First-principles data

rearranged form of amorphous HfO2 with F, then modified (added HF: 0.8 per nm²), recoil ejection of H from the surface, outward normal impulse on the hydrogen atom, bound to 1 surface oxygen atom and recessed 2.64 Å from the highest atom, 1.19 nm² simulation cell at 0 K by PBEsol on r2SCAN geometries (remark: not checked against measurements; a learned potential made the glass) -> unrelaxed binding energy of H (cost of removal as a neutral atom, all atoms fixed) 5.56 eV
H/Si(100)-(2×1) (1 H per dimer atom, then H → I at 1.7 nm⁻²), recoil ejection of I from the surface, 1.18 nm² slab at 0 K, outermost I launched along the outward normal, 1 bond to substrate Si by HSE06 on r2SCAN geometries (remark: the same calculation in r2SCAN missed its lab check on differences between elements' cohesive energies) -> unrelaxed binding energy of I (cost of removal as a neutral atom, all atoms fixed) 3.07 eV
hydroxylated monoclinic ZrO₂ (1̄11) surface with a bridging-OH density of 4.5 nm⁻², recoil ejection of Zr from the surface, outward normal impulse on the zirconium atom, bound to the surface via 6 oxygen neighbors and recessed 2.05 Å from the highest atom, 1.33 nm² simulation cell at 0 K by RPBE on r2SCAN geometries (remark: not checked against measurements; the free atom's calculated spin isn't the real one's) -> unrelaxed binding energy of Zr (cost of removal as a neutral atom, all atoms fixed) 21.70 eV
monolayer of MoS2, then modified (added F: 2.9 per nm²), recoil ejection of S2MoF3 from the surface, kick along the outward normal to the group S2MoF3 as a whole, which has 2 S-Mo bonds to the surface and whose S lies 3.93 Å below the highest atom, 1.40 nm² cell at 0 K by HSE06 on r2SCAN geometries (remark: not checked against measurements) -> energy to remove a neutral S₂MoF₃ fragment to infinity without any relaxation 2.74 eV
initially bare Cu(111), then modified (added H: 9.1 per nm²), recoil ejection of CuH from the surface, kick along the outward normal to the group CuH as a whole with ligands that it shared with its neighbours, which has 9 Cu-Cu, 1 Cu-H and 2 H-Cu bonds to the surface and whose Cu lies 0.93 Å below the highest atom, 0.66 nm² cell at 0 K by r2SCAN+rVV10 on r2SCAN geometries (remark: the same calculation in r2SCAN missed its lab check on differences between elements' cohesive energies) -> energy to remove a neutral CuH fragment to infinity without any relaxation 5.31 eV
initially bare α-Al2O3(0001), then modified (O replaced by 2 F: 7.3 per nm²), recoil ejection of AlF from the surface, kick along the outward normal to the group AlF as a whole, which has 1 Al-O and 2 Al-F bonds to the surface and whose Al lies 0.88 Å below the highest atom, 1.37 nm² cell at 0 K by PBEsol on r2SCAN geometries (remark: not checked against measurements) -> energy to remove a neutral AlF fragment to infinity without any relaxation 11.38 eV
initially adsorbate-free W(110) slab with F added at an areal density of 21.2 nm⁻², recoil ejection of F from the surface, 0.85 nm² slab at 0 K, outermost F launched along the outward normal, 1 bond to substrate W by r2SCAN+rVV10 on r2SCAN geometries (remark: the same calculation in r2SCAN missed its lab check on differences between elements' cohesive energies) -> unrelaxed binding energy of F (cost of removal as a neutral atom, all atoms fixed) 6.46 eV
initially adsorbate-free Al(110) slab with F added at an areal density of 4.4 nm⁻², recoil ejection of F from the surface, 0.90 nm² slab at 0 K, outermost F launched along the outward normal, 1 bond to substrate Al by PBEsol on r2SCAN geometries (remark: the same calculation in r2SCAN missed its lab check on differences between elements' cohesive energies) -> unrelaxed binding energy of F (cost of removal as a neutral atom, all atoms fixed) 7.28 eV
initially bare TiN(100), then modified (N replaced by 3 Cl: 2.8 per nm²), recoil ejection of TiCl from the surface, kick along the outward normal to the group TiCl as a whole with ligands that it shared with its neighbours, which has 1 Ti-N, 3 Ti-Cl and 1 Cl-Ti bonds to the surface and whose Ti lies 0.48 Å below the highest atom, 0.71 nm² cell at 0 K by PBEsol on r2SCAN geometries (remark: not checked against measurements) -> energy to remove a neutral TiCl fragment to infinity without any relaxation 8.91 eV
initially bare Ge(100), with buckled dimers (p(2×2)), then modified (added Br: 1.6 per nm²), recoil ejection of GeBr from the surface, kick along the outward normal to the group GeBr as a whole, which has 3 Ge-Ge bonds to the surface and whose Ge lies 2.18 Å below the highest atom, 1.28 nm² cell at 0 K by r²SCAN (remark: this method missed its lab check on differences between elements' cohesive energies) -> energy to remove a neutral GeBr fragment to infinity without any relaxation 4.62 eV
AlN(0001), with three F for every four top Al atoms, recoil ejection of Al from the surface, kick along the outward normal to the Al atom, which has 3 Al-N and 2 Al-F bonds to the surface and lies 1.69 Å below the highest atom, 1.00 nm² cell at 0 K by PBEsol on r2SCAN geometries (remark: not checked against measurements) -> unrelaxed binding energy of Al (cost of removal as a neutral atom, all atoms fixed) 13.87 eV
initially adsorbate-free Mo(110) slab with S added at an areal density of 1.2 nm⁻², recoil ejection of Mo from the surface, Mo kicked along the outward surface normal, bonded to the surface by 10 Mo-Mo and 1 Mo-S bonds, 1.66 Å beneath the topmost atom, 0.84 nm² supercell, T = 0 K by r²SCAN (remark: this method missed its lab check on differences between elements' cohesive energies) -> unrelaxed binding energy of Mo (cost of removal as a neutral atom, all atoms fixed) 7.32 eV
amorphous SiO2 with 4.1 Si-CH3 per nm², recoil ejection of Si(CH3) from the surface, kick along the outward normal to the group Si(CH3) as a whole, which has 3 Si-O bonds to the surface and whose Si lies 2.25 Å below the highest atom, 1.45 nm² cell at 0 K by RPBE on r2SCAN geometries (remark: not checked against measurements; a learned potential made the glass) -> energy to remove a neutral Si(CH₃) fragment to infinity without any relaxation 13.93 eV
(100)-oriented Si₀.₅Ge₀.₅ (2×1 reconstruction, starting termination of one H per dimer atom, subsequent HF uptake of 3.3 nm⁻²), recoil ejection of SiHF from the surface, T = 0 K, supercell area 1.22 nm², outward normal recoil of the whole SiHF species, with its Si atom 3.13 Å deeper than the topmost atom and 2 Si–Ge bonds to the surface by PBEsol on r2SCAN geometries (remark: not checked against measurements) -> energy to remove a neutral SiHF fragment to infinity without any relaxation 4.02 eV
reconstructed OH-terminated amorphous InGaZnO₄ surface after OH-to-Br exchange at 3.4 nm⁻², recoil ejection of Zn from the surface, θ = 0° kick along the outward normal to Zn, anchored by 3 Zn-O and 1 Zn-Br bonds, 1.80 Å below the highest atom, 1.16 nm² cell, 0 K by r²SCAN (remark: not checked against measurements; a learned potential made the glass) -> unrelaxed binding energy of Zn (cost of removal as a neutral atom, all atoms fixed) 7.41 eV
β-Si3N4(0001) with 6.0 NH2 and 6.0 NH per nm², then modified (NH2 replaced by Cl: 0.7 per nm²), recoil ejection of SiCl from the surface, T = 0 K, supercell area 1.50 nm², outward normal recoil of the whole SiCl species, with its Si atom 2.30 Å deeper than the topmost atom and 3 Si–N bonds to the surface by PBEsol on r2SCAN geometries (remark: not checked against measurements) -> energy to remove a neutral SiCl fragment to infinity without any relaxation 13.01 eV